Simulation summary

Task: estimate the HSE06 result for Sn on Zn's site in zinc-blende ZnSe (F-43m) (net spin 1 μB at charge +1 and 0 μB at charge 0).
Answer: transition level above valence band (+1/0) 1.49 eV and transition level below conduction band (+1/0) 0.93 eV

Task: estimate the PBEsol on HSE06 geometries result for a gallium dopant on a zirconium site neighboring a carbon dopant on an oxygen site (Ga_Zr–C_O) in monoclinic ZrO2 (charge 0, spin 1/2, on the O site with 3 Zr at a mean 2.09 Å, about C1 symmetry, nucleus: O with 1 C at 1.43 Å and 3 Zr at 2.17 to 2.30 Å, 1.43 Å from the atom with the most spin) (remark: this charge is never the stable one).
Answer: isotropic ¹⁷O hyperfine coupling a -3.14 MHz, axial ¹⁷O hyperfine coupling b (A∥ = a + 2b) -14.9 MHz, quadrupole coupling eQVzz/h of ¹⁷O -5.98 MHz and net spin on the atom (in its Voronoi cell) 0.096 electrons

Q: What does rev-vdW-DF2 give for GaEt3 on bare Ni(111) (coverage 1.20 per nm², reacted: split into GaC2H5 (on Ni) and 2 × C2H5 (on Ni), 2 Ga-C bonds opened) (remark: the same calculation in r2SCAN+rVV10 missed its lab check; other products may be lower)?
A: The reactive adsorption energy from the gas (negative if exothermic) is -2.55 eV.

Q: What does LC-ωPBE-D3(BJ)/SMD//B3LYP-D4 give for the aqueous cleavage of the Zn-O bond of Zn(OH)(H2O)2-OGa(OH)2(H2O) (a cluster model of an oxide of In, Ga, Zn or Sn, such as IGZO or ITO) by H3PO4 (3 further explicit waters, etchant at 1 mol/L, a path on which the metal first binds the new group) (remark: this method missed its lab check; the change with temperature is unreliable; the metal has fewer neighbors than in many solids, so may react far more easily than its film; the metal may hold too few waters; ωB97M-V's barriers on metals are below measured ones; forms with a further bridge, which can be much lower, were left out)?
A: The log10 of the Eyring rate per bond in s⁻¹ (80 °C, 1 mol/L of etchant) is 9.1 and the log10 of the Eyring rate per bond in s⁻¹ (160 °C, 1 mol/L of etchant) is 9.5.

Task: estimate the HSE06 on r2SCAN geometries result for a Ga atom (bonded to 4 O; 3.34 Å from the defect) at an O vacancy (charge +2; the missing O was bonded to 3 Ga; nearest metals Ga at 1.7 Å, Ga at 2.0 Å, Ga at 2.8 Å, Ga at 3.3 Å and Ga at 3.3 Å) in glassy Ga2O3 (remark: such values missed their lab check; a learned potential made the glass; includes a lasting rearrangement of the glass; the sign means little, as η is near 1).
Answer: quadrupole coupling C_Q of ⁷¹Ga 20.3 MHz

Task: estimate the r2SCAN+rVV10 result for the band of the Si-H stretch of SiH bonded to Ge and two Si (one mode per cell) at the reacting site before the step H* + Cl* → HCl(g) (at the two atoms of one dimer (Si-H and Ge-Cl)) on otherwise unpassivated Si(001)-2×1 surface (2.4 nm² cell) (remark: not checked against measurements).
Answer: infrared intensity (per cell, field normal to the surface) 10 km/mol

Q: What does PBEsol (partly with r2SCAN force constants) + T-matrix and Boltzmann transport give for an iron dopant on a silicon site (Fe_Si) in 3C-SiC (F-43m, no. 216) (charge +2, 2 unpaired electrons, no free-carrier scattering, 1e20 defects/cm³) (remark: the same calculation in r2SCAN missed its lab check on dopants that give free carriers; leaves out scattering by the defect's spin or reorientation; from a small supercell, whose images affect the defect strongly)?
A: The mean phonon-defect scattering rate from the mass change alone (2 THz) is 0.081 ns⁻¹, the mean phonon-defect scattering rate from the mass change alone (3 THz) is 0.50 ns⁻¹, the mean phonon-defect scattering rate from the mass change alone (4 THz) is 2.1 ns⁻¹, the mean phonon-defect scattering rate from the mass change alone (6 THz) is 30 ns⁻¹, the mean phonon-defect scattering rate from the mass change alone (8 THz) is 83 ns⁻¹ and the mean phonon-defect scattering rate from the mass change alone (12 THz) is 37 ns⁻¹.

Task: estimate the r2SCAN ΔSCF on r2SCAN+rVV10 geometries result for a surface O atom (bonded to H and 2 Zn; accepting an H bond from O; 0.1 Å above the adsorbate-free surface's top heavy atom; one of 2 alike) beside intact adsorbed Hf(NMe2)4 on hydroxylated wz-ZnO(0001) (5.6 μ-OH nm⁻²) (coverage 0.92 per nm²) (remark: its lab check passed, but had no case like this; the slab has an unscreened polarization field; a bond of the surface opens).
Answer: final-state (screening) part of the O 1s shift (relative to the substrate's own line) 0.91 eV

Task: estimate the r²SCAN result for interstitial F in Nb2N (P-31m) (most stable site, F next to 4 Nb and 3 N, F taken from HF with release of H2) (remark: not checked against measurements).
Answer: solution energy (without zero-point energy) 1.95 eV and solution energy (with zero-point energy) 1.93 eV

Task: estimate the binary-encounter-Bethe (BEB) theory on G0W0 levels//ωB97X-D3(BJ) result for gaseous CuH(hfac) (name: (hexafluoroacetylacetonato)hydridocopper) (remark: not checked against measurements).
Answer: total electron-impact ionization cross section at 12 eV 0.251 Å², total electron-impact ionization cross section at 15 eV 1.06 Å², total electron-impact ionization cross section at 20 eV 3.82 Å², total electron-impact ionization cross section at 30 eV 9.92 Å², total electron-impact ionization cross section at 50 eV 16.8 Å² and total electron-impact ionization cross section at 70 eV 19.7 Å²

Q: What does CCSD(T)//ωB97X-D3(BJ) give for the gas-phase dissociative electron attachment e⁻ + nacnac → CH3NC(CH3)CHC(CH3)NCH2 + H⁻ (parent molecule: the neutral radical of the N,N'-dimethyl-2,4-pentanediiminato ligand) (remark: not checked against measurements)?
A: The thermochemical threshold energy at 0 K is 1.26 eV.

Q: What does HSE06 give for a complex of one nitrogen vacancy and 2 hydrogen atoms near the interface of Si3N4 on Si(001) (0.3 Å into the amorphous Si3N4 from interface 1) (remark: one site in one model; the passivant doesn't stay bonded at the defect; this method missed its lab check)?
A: The isotropic Si-29 hyperfine coupling of the atom with the most spin (charge state 0) is -319.6 MHz.

Q: What does RPBE//r2SCAN+rVV10 give for an initially clean hexagonal La2O3(0001) slab in which 1.7 O nm⁻² have each been replaced by 2 Br (1.20 nm² cell)?
A: The shift of the vacuum level from the unmodified surface (against the potential deep in the slab) is 1.39 eV.

Task: estimate the rev-vdW-DF2 result for WCl5 adsorbed on the W-precovered (18.5 nm⁻²), Si-terminated (112) surface of tetragonal WSi2 (1.24 nm² cell) (remark: an adsorbed state may be short-lived; it may split as it lands; the layer is metastable).
Answer: net Bader charge on the adsorbate -1.82 e, work function change on adsorption 0.55 eV and highest harmonic wavenumber of the adsorbate 309 cm-1

Q: What does transition-state theory with Eckart tunneling on ωB97M-V//ωB97X-D3(BJ) give for the gas-phase reaction MoH2Cp2 + Si(NH2)(OSiH3)3 → MoH2(NH2)Cp + Si(OSiH3)3(cyclo[CHCHCHCHCH]) (second reactant: a molecular model of an amino group on oxide; surface modeled: silicon oxynitride) (remark: not checked against measurements; another of the model's groups binds in the highest saddle, which may lie too low; part of the path wasn't followed, so the barrier may be higher)?
A: The log10 of the rate constant in cm³ molecule⁻¹ s⁻¹ (100 °C, high-pressure limit) is -50.9, the log10 of the rate constant in cm³ molecule⁻¹ s⁻¹ (200 °C, high-pressure limit) is -44.0, the log10 of the rate constant in cm³ molecule⁻¹ s⁻¹ (300 °C, high-pressure limit) is -39.4 and the log10 of the rate constant in cm³ molecule⁻¹ s⁻¹ (400 °C, high-pressure limit) is -36.2.

Q: What does r2SCAN+rVV10 give for the reaction Si-H + H2S → Si-SH + H2 of one molecule with one Si-H bond in hydrogenated amorphous silicon carbide (SiC:H) with 42% H (modelled as Si40C44H60) (at one 1.49 Å bond picked for a low transition state, with the attacked Si bonded to 1 H and 3 C, and the leaving H to 1 Si, with the molecule beside it, before it reacts) (remark: the glass is a bond-switching model)?
A: The Bader charge of the attacked Si is 2.72 e, the Bader charge of the leaving H is -0.67 e, the Bader charge of the molecule's S is 0.06 e and the Bader charge of the transferred H is -0.02 e.

Q: What does transition-state theory with Eckart tunneling on r2SCAN-D4//ωB97X-D3(BJ) give for the gas-phase conversion of SiH2INH2 to SiH2(NH2)2 via protonolysis by NH3 with release of HI (remark: the same calculation in ωB97M-V missed its lab check on rates; a lower saddle may exist)?
A: The log10 of the rate constant in cm³ molecule⁻¹ s⁻¹ (100 °C, high-pressure limit) is -19.0, the log10 of the rate constant in cm³ molecule⁻¹ s⁻¹ (200 °C, high-pressure limit) is -17.9, the log10 of the rate constant in cm³ molecule⁻¹ s⁻¹ (300 °C, high-pressure limit) is -17.1 and the log10 of the rate constant in cm³ molecule⁻¹ s⁻¹ (400 °C, high-pressure limit) is -16.6.

Q: What does transition-state theory on r2SCAN+rVV10 with PBEsol's prefactor give for Co_1 on Zr(0001) (remark: this method missed its lab check on barriers; the adatom is metastable, as it's lower once it enters or rearranges the surface; functionals disagree on its spin; the slab's magnetism may be an artefact)?
A: The rate per path of hopping in the easiest direction (25 °C) is 8.6e+09 s⁻¹, the rate per path of hopping in the easiest direction (100 °C) is 2.9e+10 s⁻¹ and the rate per path of hopping in the easiest direction (250 °C) is 1.2e+11 s⁻¹.

Task: estimate the r2SCAN+rVV10 result for the band of the Mo-O stretch of O bonded to Hf and Mo (one mode per cell) at the reacting site after the step O-H* + MoO2Cl2 → O-MoO2Cl* + HCl on hydroxylated monoclinic HfO2(001), with 7.6 bridging OH per nm² (1.1 nm² cell) (remark: not checked against measurements; the product may have lower forms).
Answer: infrared intensity (per cell, field normal to the surface) 20 km/mol

Task: estimate the PBEsol result for monoclinic (P21/c) HfO2 with N on 3.12% of the anion sites and compensating vacancies on 1.56% of the O sites (clamped to the polar phase's (001) plane at -2% biaxial strain, in its own lowest orientation, Hf32O61N2 cell) (remark: not checked against measurements).
Answer: energy relative to the polar Pca21 film -54.0 meV per formula unit

Task: estimate the r2SCAN-D4/SMD//B3LYP-D4 result for the cleavage of the Sc–O bond by aqueous HF2⁻ in the Sc(OH)2(H2O)-OSc(OH)2(H2O) cluster model of Sc2O3 (3 further explicit waters, etchant at 1 mol/L, a path on which the metal first binds the new group) (remark: this method missed its lab check; includes the metal's uptake of water; the metal may hold too few waters; forms with a further bridge, which can be much lower, were left out).
Answer: Gibbs energy of the product complex relative to the separated reactants (25 °C) -118.5 kJ/mol

Task: estimate the PBEsol on rescaled r2SCAN geometries result for the Ta-Ta pair (Ta on Cu's site) in Cu (Fm-3m) (108-site supercell, 4.42 Å apart, on lattice sites 4.37 Å apart, sharing 2 host neighbours) (remark: the same calculation in r2SCAN missed its lab check on indium's pairs in Cu and Ag; the interaction reaches far, so further shells and periodic images may matter).
Answer: binding energy (positive if they attract) 0.176 eV

Q: What does r2SCAN with half a core hole give for an O atom (of a hydroxyl; neighbours Zn at 2.01 Å (which has 4 O), In at 2.27 Å (5 O), In at 2.62 Å (7 O); H at 0.970 Å; 0.97 Å from the defect) at interstitial H (charge +1; as a hydroxyl; nearest metals Zn at 2.4 Å, In at 2.7 Å, In at 2.8 Å, Zn at 2.9 Å and Ga at 3.2 Å) in amorphous In-Ga-Zn oxide (In:Ga:Zn = 1:4:1) (remark: such values missed their lab check; a learned potential made the glass)?
A: The shift of the onset of the O K-edge absorption (relative to the same atom without the defect) is 2.28 eV and the shift of the centroid of the O K-edge absorption (relative to the same atom without the defect) is 1.36 eV.

Task: estimate the rev-vdW-DF2 on r2SCAN+rVV10 geometries result for one Cr atom on a suspended 1H-MoS2 monolayer having a single upper-face S vacancy, with 6% biaxial tensile strain (remark: the same calculation in r2SCAN+rVV10 missed its lab check).
Answer: binding energy (at its deepest site, against the free atom, positive if bound) 3.50 eV, energy relative to the free atom (at the transition state for passing through) -2.83 eV, energy relative to an adatom on the pristine sheet (at its deepest site) -1.43 eV and energy relative to an adatom on the pristine sheet (at the transition state for passing through) -0.77 eV

Q: What does rev-vdW-DF2 give for SiH3N(CH3)2* → N(CH3)2* + SiH3* on tetragonal MoSi2(112) (Si-terminated) with 1.8 C6H6/nm² preadsorbed (1.65 nm² cell) (remark: the barrier may be too high, as the path starts above the reactants' lowest state; the surface itself rearranges)?
A: The N-Si distance in the transition state (breaking bond) is 2.35 Å, the magnitude of the transition state's imaginary frequency (rigid slab) is 187 cm-1, the net Bader charge on the adsorbate in the transition state is -0.49 e and the zero-point correction to the forward barrier is -0.08 eV.

Q: What does CCSD(T)//ωB97X-D3(BJ) give for the gas-phase dissociative electron attachment e⁻ + Ge(NHMe)(NEtMe) → Ge(NHMe) + NEtMe⁻ (remark: not checked against measurements)?
A: The thermochemical threshold energy at 0 K is 2.49 eV.

Task: estimate the HSE06 result for a scandium dopant on a titanium site (Sc_Ti) in anatase TiO2 (I4_1/amd, no. 141) (net spin 0 μB at charge +1 and 1 μB at charge 0) (remark: the same atoms are lower as another defect; the spin is unsure; may be a broken-symmetry spin state; the host itself traps this carrier about as well).
Answer: transition level above valence band (+1/0) 0.69 eV and transition level below conduction band (+1/0) 2.98 eV

Task: estimate the harmonic transition-state theory on rev-vdW-DF2 result for the decomposition of surface-bound Si2H6 to surface-bound SiH3SiH2 and H on Si-terminated IrSi(011) (b < a < c) bearing an F precoverage of 5.1 per nm² (1.57 nm² cell) (remark: this method missed its lab check on clean surfaces' barriers; any barrier to entering the layer is left out).
Answer: log10 of the reaction probability per collision from the gas (300 °C, if the layer doesn't block it) 0.0

Q: What does rev-vdW-DF2 give for atomic oxygen overlayer on the rhodium (100) surface (1.16 nm² cell)?
A: The mean formation energy per adsorbate (0.9 per nm², against O2(g)) is -2.18 eV and the mean formation energy per adsorbate (2.6 per nm², against O2(g)) is -2.19 eV.

Task: estimate the r²SCAN result for a silicon dopant on an oxygen site (Si_O) in C-type Sc2O3.
Answer: local moment on the Si atom (charge +3, in its PAW sphere) 0.02 μB and local moment on the Si atom (charge -1, in its PAW sphere) 0.06 μB

Q: What does RPBE//rev-vdW-DF2 give for H adatom on Si-terminated PtSi(011) (b < a < c setting) with 2.5 H nm⁻² preadsorbed (1.58 nm² cell) (remark: the same calculation in rev-vdW-DF2 missed its lab check on clean surfaces)?
A: The formation energy (against H2(g)) is -0.59 eV and the change in adsorption energy from the clean surface (positive if weaker) is 0.00 eV.

Task: estimate the r²SCAN result for an O atom (neighbours Ga at 1.84 Å (which has 4 O), Zn at 1.92 Å (3 O), Zn at 1.93 Å (4 O); 2.82 Å from the defect) at an O vacancy holding one H (charge -1; as H on metal; the missing O was bonded to 1 Ga and 3 Zn; nearest metals Zn at 1.7 Å, Zn at 1.9 Å, Ga at 2.2 Å, Zn at 2.6 Å and Ga at 3.2 Å) in amorphous ternary oxide containing gallium and zinc in a mole ratio of 1 to 1 (remark: not checked against measurements; a learned potential made the glass; metals trap two of the electrons; without the cell's charged background, about 0.2 eV higher per unit of positive charge; with the core hole its sign may differ).
Answer: initial-state O 1s binding-energy shift (relative to its element's mean in the defect-free film) -0.38 eV and initial-state O 1s binding-energy shift (relative to the same atom without the defect) -0.84 eV